First-principles data

r²SCAN predicts that the (1-11) face of Fe7Al12 [P-1, triclinic] has a surface energy of 1.82 J/m².